First-principles data

SiSn(112̄0) surface in #186, H-terminated 8.4 Å slab / WC / ionization potential: 4.74 eV
Rh6B2Sn3Bi2 in P-62m / TM / density of states within about 0.4 eV of the Fermi level: 0.433 states/eV per atom
Be3Mn4Si3O12Se in P-43n / PET-OMat-S (machine-learned potential) (remark: not the ground state) / longitudinal speed of sound in a polycrystal: 7.074 km/s / transverse speed of sound in a polycrystal: 3.513 km/s / elastic Debye temperature: 497.8 K
Ti₂Ag₃ in #139 / HISS / volume: 17.9 Å³/atom
W₂MoAl₈ in #12, Al-site Cd (next to 7 Al and 5 W), substituted fraction x = 1/24 / optPBE-vdW / density of states within about 0.4 eV of the Fermi level: 0.263 states/eV per atom
Ge2Si7C3 in Cm / GFN1-xTB (tight binding) / volume: 16.5 Å³/atom
Sr₂Ca₂Mg in #139 / DFT (LDA) / density of states within about 0.2 eV of the Fermi level: 1.216 states/eV per atom
Al5As3Sb2 in Cm, Si substituting for As (site 1 of 2), 1 in 15 / DFT (r2SCAN) (remark: doubtful) / substitution energy: 2.00 eV
Sc₃CP(110) surface in #63, 10.0 Å thin film / r2SCAN+D3(BJ) / density of states within about 0.2 eV of the Fermi level: 0.784 states/eV per atom
Mg₇TiH₁₆ in #225, neutral vacant Mg site (site 2 of 2), 24-atom host supercell / DFT (r2SCAN) / density of states within about 0.4 eV of the Fermi level: 0.114 states/eV per atom / net spin moment of the cell: 0.819 μB / largest spin moment on one atom: 0.485 μB
TaNbMo₂(010) surface in #35, 9.2 Å thin film / BEEF-vdW / work function: 4.75 eV
SrLaPd₂As₂ in #44 / optPBE-vdW / calculated band gap: 0.00 eV
Ta₃AsP₂(112̄0) surface in #187, 6.6 Å thin film / DFT-PBEsol / density of states within about 0.2 eV of the Fermi level: 0.286 states/eV per atom
MgNiP in P4/nmm, (100) surface, 5.6 Å film / DFT (LDA) (remark: doubtful: it includes the strain energy of another functional's geometry) / surface energy: 1.35 J/m2
LaZn₂As₂(112̄0) surface in #164, 8.5 Å thin film / vdW-DF2 / density of states within about 0.2 eV of the Fermi level: 0.569 states/eV per atom
Mg3Y3RhAgCu in P3, neutral Mg vacancy, 27-atom cell, from the pure elements / DFT-PBEsol / formation energy: 1.52 eV